Calculated properties

According to HSE06 on r²SCAN geometries, a Ga atom (bonded to 4 O; 3.93 Å from the defect) at an O vacancy holding one H (charge +1; as H on metal; the missing O was bonded to 2 Ga and 2 Zn; nearest metals Zn at 1.9 Å, Ga at 1.9 Å, Zn at 2.4 Å, Ga at 2.4 Å and Zn at 3.4 Å) in amorphous gallium-zinc oxide (2:1 Ga:Zn) (remark: such values missed their lab check; a learned potential made the glass; the sign means little, as η is near 1) has a ⁷¹Ga NMR quadrupolar coupling parameter C_Q of 13.9 MHz.